DFT results

| Crystal | Method | Spacing [Å] |
|---|---|---|
| Ir(111) on SnO(001) (litharge structure) | r²SCAN+rVV10 | 2.26 |
| Ti(0001)/anatase-type TiO2(001) interface | r²SCAN+rVV10 | 1.11 |